DFT results

Compound & Symmetry & Method & Volume per atom [Å^3/atom] \\
\hline
SrRhAl$_{9}$ & P6$_{3}$/mmc, hexagonal & DFT-r2SCAN & 18.5 \\